| Crystal | Symmetry | System | Method | Remark | Result |
|---|---|---|---|---|---|
| Ir2AgZn5 | I4/mmm | -0.5% uniaxial strain along [100] | r2SCAN | - | unit-cell parameter c 7.428 Å; density 12.12 g/cm³; ⟨d<sub>NN</sub>⟩ 2.688 Å; minimum distance from Ir to its nearest neighbors 2.688 Å; longest Ir–neighbour distance in the first coordination sphere 2.756 Å; average transverse strain 0.162 % |
| BeAu2F4 | I-42m | - | r2SCAN | doubtful | unit-cell parameter c 5.488 Å |
| Al<sub>3</sub>CuCo<sub>2</sub> | P4/mmm, No. 123 | (100) biaxial strain, ε = +0.75% | r2SCAN | - | unit-cell parameter c 8.927 Å; density 6.107 g/cm³; ⟨d<sub>NN</sub>⟩ 2.471 Å; minimum distance from Co to its nearest neighbors 2.448 Å; longest Co–neighbour distance in the first coordination sphere 2.464 Å; ε<sub>zz</sub> (z normal to the (100) plane) -0.599 % |
| PbCuSc | P-62m, No. 189 | (10-10) biaxial strain, ε = +1.6% | r2SCAN | - | unit-cell parameter c 4.448 Å; density 8.601 g/cm³; ⟨d<sub>NN</sub>⟩ 2.804 Å; minimum distance from Pb to its nearest neighbors 2.697 Å; longest Pb–neighbour distance in the first coordination sphere 3.008 Å; ε<sub>zz</sub> (z normal to the (10-10) plane) -1.330 % |
| Al<sub>2</sub>Au<sub>5</sub>Ca<sub>2</sub> | P4/mmm, No. 123 | (100) biaxial strain, ε = -1% | r2SCAN | - | unit-cell parameter c 8.540 Å; density 10.25 g/cm³; ⟨d<sub>NN</sub>⟩ 2.701 Å; minimum distance from Au to its nearest neighbors 2.509 Å; longest Au–neighbour distance in the first coordination sphere 3.258 Å; ε<sub>zz</sub> (z normal to the (100) plane) 1.079 % |
| ScNi2Si3 | I4/mmm | +1% uniaxial strain along [100] | r2SCAN | - | unit-cell parameter c 23.42 Å; density 4.831 g/cm³; ⟨d<sub>NN</sub>⟩ 2.345 Å; minimum distance from Sc to its nearest neighbors 2.881 Å; longest Sc–neighbour distance in the first coordination sphere 3.031 Å; average transverse strain -0.211 % |
| RuBaPF | P4/nmm, No. 129 | uniaxial strain ε = +1% along [100] | r2SCAN | - | unit-cell parameter c 9.331 Å; density 6.118 g/cm³; ⟨d<sub>NN</sub>⟩ 2.469 Å; minimum distance from F to its nearest neighbors 2.609 Å; longest F–neighbour distance in the first coordination sphere 2.896 Å; average transverse strain -0.324 % |
| CdMgS<sub>2</sub> | P3m1, No. 156 | (10-10) biaxial strain, ε = +2% | HSE06 | - | unit-cell parameter c 6.758 Å; density 3.396 g/cm³; ⟨d<sub>NN</sub>⟩ 2.494 Å; minimum distance from Mg to its nearest neighbors 2.478 Å; longest Mg–neighbour distance in the first coordination sphere 2.495 Å; ε<sub>zz</sub> (z normal to the (10-10) plane) -2.045 % |